DFT results

crystal; symmetry; theory; offset of the lowest direct bandgap above the fundamental bandgap in one-shot GW before excitonic corrections [eV]
B4 Ba1 O7; Pmn2₁; G₀W₀@r2SCAN; 0.41